Simulation summary

According to HSE, N_i^× in BaPtPd2Ga4 (space group R-3m) (32-atom supercell, referenced to the pure elements) (remark: doubtful: it includes the strain energy of another functional's geometry) has a formation energy E_f of 1.31 eV.